{"compound": "bare amorphous InGaZnO4", "system": "surface Zn atom (bonded to 3 O, and to Cl of the adsorbate; 1.5 Å below the adsorbate-free surface's top heavy atom) beside intact adsorbed Cl2, coverage 0.86 per nm²", "method": "PBEsol ΔSCF on r2SCAN+rVV10 geometries", "remark": "its lab check passed, but had no case like this; one small patch, and a learned potential made the glass; partly dissociated, with a bond stretched by over 18%; at best metastable, as a reacted form is lower", "XPS chemical shift of Zn 2p3/2 from the substrate component [eV]": 0.35}
{"compound": "hydroxylated wurtzite ZnO(0001), with 5.6 bridging OH per nm²", "system": "surface Zn atom (bonded to 3 O, and to F of the adsorbate; 1.5 Å below the adsorbate-free surface's top heavy atom) beside the adsorbed product of the step O-H* + WF6 → O-WF5* + HF, coverage 0.92 per nm²", "method": "PBEsol ΔSCF on r2SCAN+rVV10 geometries", "remark": "its lab check passed, but had no case like this; the slab has an unscreened polarization field; the slab's own field lowers the top's lines by roughly 0.2 eV against the substrate's; the product may have lower forms", "XPS chemical shift of Zn 2p3/2 from the substrate component [eV]": 0.09}